First-principles data

[HSE06 on r2SCAN geometries] amorphous InGaZnO4 of low density (4.75 g/cm³), Ga atom (bonded to 4 O; 3.72 Å from the defect) at interstitial H (charge +1; as a hydroxyl; nearest metals Ga at 2.4 Å, In at 2.7 Å, Ga at 3.3 Å, Zn at 3.5 Å and Ga at 3.7 Å) (remark: such values missed their lab check; a learned potential made the glass): C_Q (e²qQ/h) of ⁷¹Ga = -23.5 MHz
[rev-vdW-DF2] BuNH2 adsorbed on bare Ru(0001), intact molecule, surface coverage 0.99 nm^-2 (remark: the same calculation in r2SCAN+rVV10 missed its lab check): E_ads (negative for stable adsorption) = -1.63 eV
[transition-state theory on optB88-vdW//r2SCAN+rVV10] amorphous SiO2 with 4.1 OH per nm², reaction O-H* + SiPh(OMe)3 → O-SiPh(OMe)2* + MeOH (SiPh(OMe)3 = trimethoxy(phenyl)silane), 1.45 nm² cell, gas at 10 Pa (remark: r2SCAN+rVV10 missed its lab check on sticking probabilities; one patch of a glass that a learned potential made; the slab has a lower form): Arrhenius parameter E_a for the rate constant from the adsorbed state at 250 °C = 1.30 eV, lg(k/s⁻¹) for the reaction starting from the adsorbed state, 250 °C = -1.7, log10 k_r (reverse reaction, k_r in s⁻¹) at 250 °C = -1.4, log10 of the reaction probability per impingement at T = 250 °C = -5.7
[r²SCAN] carbon interstitial at the 40.5° asymmetric Σ23 grain boundary (5 -14 3)/(-5 -13 6) in body-centered cubic molybdenum, position 8 in the MLIP stability order of 82 sites (most stable = 1), coverage of 0.66 solute atoms per nm²: minimum C-Mo distance = 2.03 Å, Bader charge of the C solute = -1.56 e, carbon solute atomic volume from Voronoi tessellation = 9.3 Å^3
[r2SCAN + one-dimensional multiphonon theory with HSE06 coupling] monoclinic hafnium oxide, gold-for-hafnium substitution (Au_Hf), M_tot = 1 μ_B at q = 0, M_tot = 0 μ_B at q = -1 (remark: one charge is never the lowest (negative U); the host also self-traps holes; from an extrapolated curve; such values missed their lab check badly, and real capture can be far faster): hole capture cross-section σ_p at 300 K via direct multiphonon emission, defect charge q = -1 before capture = 8.7e-16 cm²
[ωB97M-V//r2SCAN+rVV10] mono-H-terminated Si(100)-(2×1) (one H bonded to each dimer atom), etch step (*Si)2(*SiH)SiF + HF(g) + HF(g) → (*Si)2SiF2 + *SiH2 + HF(g) (HF breaking the Si-Si dimer bond, with a second HF as the proton's relay), surface area of 1.18 nm² per cell (remark: not checked against measurements; other bonds change too; the product probably lies well above its usual form): reaction energy from the separated reactants to the separated products = 0.36 eV